Calculated properties

## MnS in Fm-3m, neutral S vacancy, 32-atom cell
LDA results
near-Fermi-level density of states (DOS, window half-width ≈ 0.4 eV): 0.836 states/eV per atom
spin polarization near the Fermi level: -15.29 %
net magnetic moment of the simulation cell (spin only): 50.4 μ_B
highest spin moment of any atom: 3.305 μ_B

## ZrTi₂Cr₂N₅ in R3m
GGA-PBEsol results
near-Fermi-level density of states (DOS, window half-width ≈ 0.4 eV): 0.465 states/eV per atom
spin polarization near the Fermi level: 18.72 %
highest spin moment of any atom: 1.969 μ_B

## SnReS4 in P-6m2, Cl substituting for S (next to 3 Re), 1 in 16
LDA results
near-Fermi-level density of states (DOS, window half-width ≈ 0.4 eV): 0.476 states/eV per atom

## Sn₆Ge₃Si₅ in P1, neutral silicon-site vacancy (next to 1 Ge and 3 Si), calculated in a cell of 28 atoms
LDA results
near-Fermi-level density of states (DOS, window half-width ≈ 0.4 eV): 0.248 states/eV per atom

## Si₂CGe in Pmn2₁, aluminum on the silicon site (4-fold site), 1-in-16 replacement
PBE+D3(BJ) results
near-Fermi-level density of states (DOS, window half-width ≈ 0.4 eV): 0.138 states/eV per atom

## ordered Hf₂In₀.₅Al₀.₅C in P-6m2
GGA-PBE results
near-Fermi-level density of states (DOS, window half-width ≈ 0.4 eV): 0.302 states/eV per atom

## ZrInC₂ in P2/m
MS2 results
near-Fermi-level density of states (DOS, window half-width ≈ 0.4 eV): 0.434 states/eV per atom

## Pb₂PF in R-3m
r²SCAN results
near-Fermi-level density of states (DOS, window half-width ≈ 0.4 eV): 0.041 states/eV per atom

## Hf₂ZrNbN₄ in Cmmm, chlorine on the nitrogen site (next to 4 Hf, 1 Nb and 1 Zr), 1-in-16 replacement
GGA-PBEsol results
near-Fermi-level density of states (DOS, window half-width ≈ 0.4 eV): 0.344 states/eV per atom

## EuCuAs in P6₃/mmc, neutral copper-on-arsenic antisite, calculated in a cell of 24 atoms
r²SCAN results
remark: doubtful
near-Fermi-level density of states (DOS, window half-width ≈ 0.4 eV): 1.061 states/eV per atom
spin polarization near the Fermi level: 81.80 %

## AgAu in P4/mmm
GGA-PBEsol results
near-Fermi-level density of states (DOS, window half-width ≈ 0.4 eV): 0.262 states/eV per atom
mixing energy relative to Ag and Au in the Fm-3m structure: -62.32 meV/atom

## BaIr₂P₂ in I4/mmm
GGA-PBEsol results
near-Fermi-level density of states (DOS, window half-width ≈ 0.4 eV): 0.460 states/eV per atom